hafnium oxide (HfO₂) [Pca2₁, No. 29], H in an interstitial position next to a substitutional La impurity at the Hf site (Hᵢ–La_Hf), charge -1, spin 1/2, about C1 symmetry, nucleus: O with 1 H at 1.61 Å, 2 Hf at 2.03 to 2.09 Å and 1 La at 2.26 Å, 1.61 Å from the atom with the most spin by HSE06 hybrid DFT (remark: this charge is never the stable one; the electron may be partly the host's own) => ¹⁷O isotropic hyperfine coupling constant -97.1 MHz, anisotropic ¹⁷O hyperfine coupling constant b (A∥ = a + 2b) -42.1 MHz, electric quadrupole interaction constant eQV_zz/h of O-17 -3.85 MHz, electric field gradient asymmetry parameter 0.69, atomic spin population (Voronoi partitioning) 0.253 electrons, s contribution to the site's PAW-sphere spin magnetisation 0.013 electrons
hafnium zirconium oxide (HfZrO₄) [Pc, No. 7], substitutional Sr impurity at the Hf site next to a substitutional Sc impurity at the Hf site (Sr_Hf–Sc_Hf), polar orthorhombic phase, Hf and Zr in alternate (001) planes, charge 0, spin 1/2, about C1 symmetry, nucleus: O with 1 O at 2.08 Å, 2 Zr at 2.19 to 2.32 Å and 2 Hf at 2.20 to 2.25 Å, 2.08 Å from the atom with the most spin by HSE06 hybrid DFT (remark: a lower, rearranged state exists) => ¹⁷O A-tensor eigenvalue of smallest magnitude -16.6 MHz, ¹⁷O A-tensor eigenvalue of intermediate magnitude -17.0 MHz, largest-magnitude principal value of the ¹⁷O hyperfine tensor -188 MHz, core spin-polarisation contribution to A_iso(¹⁷O) 48.7 MHz